{"formula": "ZnHg3Se4", "sg": "I-42m, no. 121", "xc": "DFT (r2SCAN)", "E_f [eV per atom]": -0.4}
{"formula": "TiWB", "sg": "Cmcm, no. 63", "xc": "TM", "E_f [eV per atom]": -0.6}
{"formula": "HfTaCoNi", "sg": "Amm2, no. 38", "xc": "DFT (r2SCAN)", "E_f [eV per atom]": -0.3}
{"formula": "Sn2SSeTe2", "sg": "Pm, no. 6", "xc": "rVV10", "remark": "doubtful: it relaxed to a cell whose proportions differ from the given one's by over 8%", "E_f [eV per atom]": -0.2}
{"formula": "Fe8SbAs2P", "sg": "Imm2, no. 44", "xc": "DFT (PBEsol)", "E_f [eV per atom]": -0.1}
{"formula": "Nb2RuCo", "sg": "P4/mmm, no. 123", "xc": "RPA@r²SCAN", "E_f [eV per atom]": -0.1}
{"formula": "Al2S2ClBr", "sg": "Cm, no. 8", "xc": "BLYP+D3", "E_f [eV per atom]": -1.7}
{"formula": "Sr2Au2GeSi", "sg": "P4mm, no. 99", "xc": "PET-OMat-S (machine-learned potential)", "E_f [eV per atom]": -0.5}
{"formula": "InAlTe2", "sg": "Pnma, no. 62", "xc": "DFT (PBEsol)", "E_f [eV per atom]": -0.3}
{"formula": "spinel MgGa2O4", "sg": "Fd-3m", "xc": "DFT (PBEsol)", "E_f [eV per atom]": -2.2}
{"formula": "TiPd2In", "sg": "Fm-3m, no. 225", "xc": "r²SCAN-L", "E_f [eV per atom]": -0.6}
{"formula": "In2GaAlSbAs2P", "sg": "Cm, no. 8", "xc": "rMS-RPBEl", "E_f [eV per atom]": -0.2}
{"formula": "MgAl2SiO6", "sg": "R-3, no. 148", "xc": "r²SCAN+D3(BJ)", "E_f [eV per atom]": -3.1}
{"formula": "TaZrVN3", "sg": "P-6, no. 174", "xc": "optB88-vdW", "remark": "doubtful: it includes the strain energy of another functional's geometry", "E_f [eV per atom]": -1.3}
{"formula": "TiPdS2", "sg": "P-6m2, no. 187", "xc": "PET-OMat-S (machine-learned potential)", "E_f [eV per atom]": -0.9}
{"formula": "Al4P2AsSb", "sg": "I-4", "xc": "PET-OMat-S (machine-learned potential)", "E_f [eV per atom]": -0.4}
{"formula": "BaMgAu2Zn", "sg": "I-4m2, no. 119", "xc": "MACE-MPA-0 (machine-learned potential)", "E_f [eV per atom]": -0.6}
{"formula": "CsRbCa2As2", "sg": "P4mm, no. 99", "xc": "DFT (r2SCAN)", "E_f [eV per atom]": -1.1}
{"formula": "TiNb3C2N2", "sg": "I4/mmm, no. 139", "xc": "RPA@r²SCAN", "E_f [eV per atom]": -1.0}
{"formula": "LuCoIn5", "sg": "P4/mmm, no. 123", "xc": "vdW-DF-C09", "E_f [eV per atom]": -0.2}
{"formula": "Be2Zn2TeS3", "sg": "Cm, no. 8", "xc": "DFT (PBEsol)", "E_f [eV per atom]": -0.8}
{"formula": "MgHg4S3Te2", "sg": "R3m, no. 160", "xc": "r²SCAN+rVV10", "E_f [eV per atom]": -0.3}
{"formula": "SnGe2Pb2", "sg": "Imm2, no. 44", "xc": "DFT (PBEsol)", "E_f [eV per atom]": 0.2}
{"formula": "RbLiZnF6", "sg": "P312", "xc": "WC", "E_f [eV per atom]": -2.0}
{"formula": "Pb5C2Ge3", "sg": "Cm, no. 8", "xc": "SOGGA", "E_f [eV per atom]": 0.9}
{"formula": "NbNiGe", "sg": "I4/mmm, no. 139", "xc": "DFT (PBEsol)", "E_f [eV per atom]": -0.5}
{"formula": "LaPdZn2", "sg": "R3m, no. 160", "xc": "DFT (r2SCAN)", "E_f [eV per atom]": -0.6}
{"formula": "Pb3HgSeTe3", "sg": "Amm2, no. 38", "xc": "DFT (r2SCAN)", "E_f [eV per atom]": -0.4}
{"formula": "YInCu2Te4", "sg": "P2/m", "xc": "r²SCAN+D3(BJ)-ATM", "E_f [eV per atom]": -0.6}
{"formula": "BeCuAgGeTe4", "sg": "I-4, no. 82", "xc": "rVV10", "remark": "doubtful: it includes the strain energy of another functional's geometry", "E_f [eV per atom]": -0.1}
{"formula": "hexagonal CaH2", "case": "started as Cmcm", "xc": "PBEsol+D3", "E_f [eV per atom]": -0.7, "lab value": "CaH2 (orthorhombic, Pnma): formation enthalpy -46.6 kcal/mol, or -0.674 eV/atom"}
{"formula": "Ag2SrSnCl6", "sg": "R3, no. 146", "xc": "r²SCAN+D3(BJ)", "E_f [eV per atom]": -1.4}